Computed values

LiCl [Immm], neutral Cl interstitial, under +1.6% of biaxial strain in the (110) plane, 32-atom cell, Cl-rich by SevenNet-l3i5 (machine-learned potential) → energy of formation 2.36 eV